First-principles data

PET-OMat-S (machine-learned potential) predicts that GeIrSi in Pnma (remark: without LO-TO splitting) has a highest zone-center phonon frequency of 420 cm⁻¹.